First-principles data

According to HSE06, a-In-Si-O (In:Si = 5:1) containing an H_i defect (remark: a learned potential made the glass; the activation energy is too high, to judge by measurements on In-Ga-Zn oxides) has a sample-to-sample σ of the long-range E_m referenced to the deepest site, q = +1 of 0.19 eV.